Compound; Theory; Energy relative to the starting structure [eV]
Si: silicon with 2 B and 1 F added, and 1 Si removed, in charge state −1, structure 7e2c4e; r2SCAN; -1.91
HfO2: the (−111) surface of monoclinic HfO2 with 3 F, 1 O and 2 H added, structure c86f0a; PBEsol; -2.89